Computed values

When ordered K₁.₅Na₀.₅Se (No. 115) is calculated with LDA, the electron effective mass is 0.28 m₀. We ran GGA-PBEsol on Ga₄AlAs₂P₂Sb (No. 8) and found that its electron effective mass is 0.07 m₀. We ran GGA-PBE on Na₂LiN₃C₃O₃ (No. 8) and found that its electron effective mass is 0.67 m₀. When CdZnSb3I (Cc) is calculated with GGA-PBE, the electron effective mass is 0.22 m₀. We ran PBE+D3 on Sb3As5O12 (P1) and found that its electron effective mass is 1.01 m₀. When CsRbZrF₆ (No. 156) is calculated with PW91 (remark: doubtful), the electron effective mass is 4.75 m₀. When HfTiN₂O (No. 9) is calculated with GGA-PBEsol, the electron effective mass is 1.58 m₀. When Pb₃HgSeTe₃ (No. 38) is calculated with GGA-PBE, the electron effective mass is 0.21 m₀. When Hf4ZrSe10 (C2/m) is calculated with LAK (remark: doubtful), the electron effective mass is 0.54 m₀. When Au6AsPS6 (R3) is calculated with GGA-PBEsol, the electron effective mass is 0.35 m₀. When BaCdOSe (No. 6) is calculated with GGA-PBE, the electron effective mass is 0.26 m₀. When a 2D form of PtZnO₂ (No. 129) (2L) is calculated with LAK (remark: doubtful: the result may have an error that comes from the set-up or the analysis), the electron effective mass is 0.20 m₀. When ilmenite NaSbO3 (R-3) is calculated with GGA-PBEsol, the electron effective mass is 0.39 m₀. We ran PBE+D3(BJ) on Hf₂ZrS₆ (No. 12) (remark: doubtful) and found that its electron effective mass is 0.58 m₀. When LuScGa₂O₆ (No. 164) is calculated with PW91, the electron effective mass is 0.35 m₀. When Na₃LiNb₄O₁₂ (No. 5) is calculated with r²SCAN, the electron effective mass is 3.04 m₀. We ran GLLB-SC on Cd₂Zn₂SeS₃ (No. 42) and found that its electron effective mass is 0.16 m₀. When Mg2Zn3O5 (Cm) is calculated with PBE+D3(BJ) (remark: doubtful: the cell isn't fully relaxed), the electron effective mass is 0.23 m₀. When Al₂AsPO₈ (No. 82) is calculated with GGA-PBEsol, the electron effective mass is 0.71 m₀. When a 2D form of rhombohedral MoS₂ (3L) is calculated with LDA (VWN), the electron effective mass is 0.72 m₀. When LaSi₂NbO₈ (No. 119) is calculated with GGA-PBEsol (remark: doubtful), the electron effective mass is 3.53 m₀. When Zn₃WN₄ (No. 31) is calculated with GGA-PBEsol, the electron effective mass is 0.79 m₀. We ran AM05 on NaLiTa₂O₆ (No. 146) and found that its electron effective mass is 0.82 m₀. We ran PBE+D3(BJ) on YTaBr7Cl (P1) (remark: doubtful) and found that its electron effective mass is 1.81 m₀. When Al4InP3Sb2 (Cm) is calculated with GGA-PBEsol, the electron effective mass is 0.36 m₀. When β-PbO (No. 57) is calculated with r²SCAN+D3(BJ), the electron effective mass is 0.34 m₀. When La₂YLuO₆ (No. 156) is calculated with GGA-PBE, the electron effective mass is 1.09 m₀. We ran GGA-PBEsol on B-Nb₂O₅ and found that its electron effective mass is 1.21 m₀. When Nb2O5 (α) is measured, the electron mass is 4 m_e (oxygen-deficient, n-type, Seebeck effect). We ran GGA-PBEsol on vacancy-ordered double perovskite Cs₂PtCl₆ and found that its electron effective mass is 0.83 m₀. When VHfZrNbO8 (I-4) is calculated with r²SCAN, the electron effective mass is 1.42 m₀. When Hf₂GeSi₃N₈ (No. 8) is calculated with LDA, the electron effective mass is 0.37 m₀. We ran rev-vdW-DF2 on a 2D form of ordered GeTe₀.₅Se₀.₅ (No. 26) (2L) (remark: doubtful: the cells may differ in a second way, such as a distortion that only some of them made, so their differences needn't come from the stated change) and found that its electron effective mass is 0.15 m₀.